When Cd2 Ge1 Se4 (Aem2) is calculated with TASK, the theoretical band gap is 0.47 eV. When Mn2NiIn3 (P4/mmm) is calculated with GGA-PBEsol, the volume is 16.0 Å³ per atom. We ran TM on Ga1 Ti2 Zn1 (P4/mmm) (+3.6% biaxial strain in the (001) plane) and found that its density of states within about 0.2 eV of the Fermi level is 0.826 states/eV per atom, its mean Fermi velocity is 2.457 10⁵ m/s, its energy relative to the unstrained cell is 10.24 meV/atom and its mean in-plane stress, positive in tension is 3.450 GPa. We ran WC on B1 yttrium nitride (+3.38% shear strain between [001] and [110]) (remark: doubtful: the gap is so narrow that the bands may be crossed or inverted) and found that its theoretical band gap is 0.04 eV. In experiments on unstrained YN (Fm-3m), the band gap is 1.5 eV. When Cd1 F4 H2 (C2/m) (at 7.5 GPa) is calculated with r²SCAN, the volume is 9.2 Å³ per atom. When F5 Ga1 Mg1 (C2/c) is calculated with r²SCAN, the energy of formation is -3.26 eV per atom. We ran HSE on Hg5 Mg1 Se6 (R32) (on the lattice of MgPb5Se6) and found that its theoretical band gap is 0.00 eV. We ran r²SCAN on Al4N3P (R3m) and found that its reflectance at 589 nm is 13.63 %, its refractive index at 589 nm is 2.136, its extinction coefficient at 589 nm is 0.240, its refractive index at 193 nm is 2.709 and its extinction coefficient at 193 nm is 1.653.